Calculated properties

Ca18Mg5PtO24 (space group P-1), compare: mixture by PBEsol against the same mixture relaxed again → PBEsol energy relative to the mixture of competing phases 97 meV/atom
V2GaAl20 (space group Fd-3m), compare: mixture by PBEsol against the same mixture → PBEsol energy relative to the mixture of competing phases 10 meV/atom
Fe$_2$LaGe$_2$ (space group I4/mmm), compare: mixture by PBEsol against the same mixture relaxed again → PBEsol energy relative to the mixture of competing phases -38 meV/atom
Hf2AlN MAX phase (space group P63/mmc), compare: mixture by PBEsol against the same mixture relaxed again → PBEsol energy relative to the mixture of competing phases 4 meV/atom
TaS (space group P-6m2), compare: mixture by PBEsol against the same mixture relaxed again → PBEsol energy relative to the mixture of competing phases 136 meV/atom
V$_6$Sc$_4$C$_9$ (space group Cm), compare: mixture by PBEsol against the same mixture relaxed again → PBEsol energy relative to the mixture of competing phases 81 meV/atom
Rh$_5$NaP$_3$ (space group P4/nmm), compare: mixture by PBEsol against the same mixture relaxed again → PBEsol energy relative to the mixture of competing phases 28 meV/atom
Zr$_2$Hf$_4$K$_2$C$_3$O$_6$ (space group C2/m), compare: mixture by PBEsol against the same mixture relaxed again → PBEsol energy relative to the mixture of competing phases 40 meV/atom
Zr$_{21}$Si$_6$C$_6$N$_{22}$ (space group P$\bar{3}$m1), compare: mixture by PBEsol against the same mixture relaxed again → PBEsol energy relative to the mixture of competing phases 19 meV/atom
GeSi$_8$C$_9$ (space group P3m1), compare: mixture by PBEsol against the same mixture relaxed again → PBEsol energy relative to the mixture of competing phases 49 meV/atom
FeBaO$_4$ (space group Pnma), compare: mixture by PBEsol against the same mixture relaxed again → PBEsol energy relative to the mixture of competing phases -73 meV/atom
Pa2Ni9P (space group Immm), compare: mixture by PBEsol against the same mixture relaxed again → PBEsol energy relative to the mixture of competing phases -8 meV/atom
WMn$_3$N$_4$ (space group Pmn2$_1$), compare: mixture by PBEsol against the same mixture relaxed again → PBEsol energy relative to the mixture of competing phases 46 meV/atom
OsMo$_5$Si$_{12}$ (space group C2/m), compare: mixture by PBEsol against the same mixture relaxed again → PBEsol energy relative to the mixture of competing phases 52 meV/atom
ThY$_3$Ge$_3$ (space group R3c), compare: mixture by PBEsol against the same mixture relaxed again → PBEsol energy relative to the mixture of competing phases 38 meV/atom
Ir$_2$Th (space group Fd$\bar{3}$m), compare: mixture by PBEsol against the same mixture relaxed again → PBEsol energy relative to the mixture of competing phases -36 meV/atom
MgGeV$_2$O$_8$ (space group C2/m), compare: mixture by PBEsol against the same mixture relaxed again → PBEsol energy relative to the mixture of competing phases 18 meV/atom
AuCu$_5$La$_2$Ba$_2$ (space group P$\bar{3}$m1), compare: mixture by PBEsol against the same mixture relaxed again → PBEsol energy relative to the mixture of competing phases 28 meV/atom
AgCu$_4$Ba (space group Cmmm), compare: mixture by PBEsol against the same mixture relaxed again → PBEsol energy relative to the mixture of competing phases 81 meV/atom
Mo$_4$TaHf$_3$C$_8$ (space group P6$_3$/mmc), compare: mixture by PBEsol against the same mixture relaxed again → PBEsol energy relative to the mixture of competing phases 25 meV/atom
Fe$_4$BP$_2$ (space group I4/mcm), compare: mixture by PBEsol against the same mixture relaxed again → PBEsol energy relative to the mixture of competing phases 127 meV/atom
NiZrSb (space group Pnma), compare: mixture by PBEsol against the same mixture relaxed again → PBEsol energy relative to the mixture of competing phases -8 meV/atom
Na2Si(PO4)2 (space group P-3), compare: mixture by PBEsol against the same mixture → PBEsol energy relative to the mixture of competing phases 14 meV/atom
Cu$_3$Hf$_8$Y$_2$Ca$_3$SrTe$_6$ (space group I4/mmm), compare: mixture by PBEsol against the same mixture relaxed again → PBEsol energy relative to the mixture of competing phases 31 meV/atom